compound & symmetry & system & theory & result \\
\hline
BiTaTe$_4$ & #187 & -2.25% uniaxial strain along [11-20], other dimensions held & optB88-vdW & computed band gap 0.00 eV \\
NbAs (niobium monoarsenide) & #109 & on the lattice of NbP & GGA-PBE & shear modulus (Hill average) 106.1 GPa; Young's modulus (Hill average) 279.3 GPa; elastic constant C11 387.6 GPa; elastic constant C12 232.0 GPa; elastic constant C13 193.0 GPa; elastic constant C33 300.1 GPa \\